Computed values

compound  space group  system  experiment  method  remark  result
hexagonal KSn2AsBr2  P-6m2  [0001], [11-20] shear strain component = +3.6%  -  PET-MAD-S 1.6 (machine-learned potential)  without LO-TO splitting  highest zone-center phonon frequency 190 cm⁻¹
cubic HInO2  Pa-3  -  -  PET-OMat-S+D3(BJ) (machine-learned potential)  -  bulk modulus 157 GPa
rhombohedral Al4C3  -  biaxial ε∥ = +3%, (0001) plane  unstrained Al4C3 (D7_1 type, R-3m): a = 3.33, c = 24.98 Å; unstrained Al4C3 (R-3m): density = 2.99 g/cm³ (theoretical density)  DFT (PBEsol)  -  lattice constant a 3.439 Å; lattice constant c 24.77 Å; density 2.827 g/cm³; mean distance to the nearest neighbour 1.987 Å; shortest distance from Al to its first shell of neighbours 1.919 Å; longest distance from Al to its first shell of neighbours 2.217 Å
tetragonal Ta3GeO8  I-42m  -  -  DFT (PBE)  -  formation energy -2.3 eV per atom
monoclinic CoPt7Si8  Pm  -  -  PET-OMat-S (machine-learned potential)  -  lowest optical phonon at the zone centre (negative if imaginary) 10.64 cm⁻¹
ordered PbS0.75Se0.25  -  two-dimensional (2D) nanosheet  -  HSE06 hybrid DFT  doubtful  electron affinity 3.1 eV
monoclinic GeHf2O6  C2  -  -  DFT-LDA  -  theoretical band gap 4.1 eV
monoclinic Ge2SiN4  P21/m  biaxial ε∥ = -2.4%, (010) plane  -  r2SCAN meta-GGA  -  theoretical band gap 3.4 eV
monoclinic Cu2In3  C2/m  -  -  PBEsol+D3(BJ)  -  density of states within about 0.2 eV of the Fermi level 0.368 states/eV per atom
orthorhombic BaPbZr2O6  Pmm2  +1.6% [001] uniaxial strain  -  DFT (PBEsol)  -  volume 15 Å³ per atom
tetragonal Ba2TiSnO6  P4/mmm  biaxial ε∥ = +2.4%, (001) plane  -  DFT (PBEsol)  -  volume 14 Å³ per atom
anatase-type SnO2  -  uniaxial ε_[110] = -3%, ε⊥ = 0  -  rigid-ion Morse (force field)  -  energy relative to the unstrained cell 11.85 meV/atom; uniaxial stress, positive in tension -9.846 GPa
hexagonal Sc2BN3  P63mc  -  -  PET-OMat-S (machine-learned potential)  -  lowest optical phonon at the zone centre (negative if imaginary) -294.1 cm⁻¹
Ta3Sn  Pm-3m  -  -  DFT (PBEsol)  -  density 15.07 g/cm³; mean distance to the nearest neighbour 2.954 Å; lattice constant a 4.177 Å; mean distance from the Ta site to its 12 nearest neighbours 2.954 Å
monoclinic ordered AlP0.25As0.75  Cm  -  -  LAK  -  formation energy -0.6 eV per atom
rhombohedral ordered Cd0.2Zn0.8S0.8Te0.2  R3m  biaxial ε∥ = -1%, (0001) plane  -  DFT (PBE)  -  energy relative to the unstrained cell 1.930 meV/atom; mean in-plane stress, positive in tension -1.167 GPa
monoclinic NbNiGe2Si2  C2  -  -  DFT (PBEsol)  -  density of states within about 0.2 eV of the Fermi level 0.691 states/eV per atom
cubic GdPt4In  F-43m  biaxial ε∥ = -0.75%, (001) plane  -  CHGNet 0.3.0 (machine-learned potential)  -  volume 19 Å³ per atom
hexagonal ordered In0.5Ga0.5S  P63mc  -  -  r2SCAN+D3(BJ)  -  volume 24 Å³ per atom
rhombohedral AsSb3Se2Te4  R3m  -  -  PBE+D3(BJ)  -  formation energy -0.1 eV per atom
monoclinic Li2FeAlO4  Pc  -  -  PBE+U  -  volume 11 Å³ per atom
cubic perovskite CsSnBr3  -  -  -  DFT (PBEsol)  -  theoretical smallest direct gap 0.158 eV
trigonal ordered Ga0.5Al0.5As  P3m1  lattice parameters set to GaAlP2 values  -  DFT (PBEsol)  -  mean distance to the nearest neighbour 2.361 Å; mean distance from the As site to its 4 nearest neighbours 2.363 Å
tetragonal NaAs  P4/mmm  -  -  optB88-vdW  without LO-TO splitting  highest zone-center phonon frequency 223 cm⁻¹